Computed values

1. B1 yttrium(III) nitride, neutral missing Y atom (v_Y), supercell of 32 atoms, under yttrium-rich conditions: AM05 (remark: doubtful: it includes the strain energy of another functional's geometry) formation energy 8.83 eV